HISS run on As dangling bond (backed by one As, one Ga and one In) with S in place of the As near the interface of Al2O3 on As-terminated In0.5Ga0.5As(001), d = 0.9 Å into In0.5Ga0.5As, interface 1: upper As-term. In0.5Ga0.5As(001)/Al2O3 (remark: one site in one model; includes a wider rearrangement of the stack; the same calculation in HSE06 missed its lab check) finished: transition level above valence band of In0.5Ga0.5As (0/-2) = 0.51 eV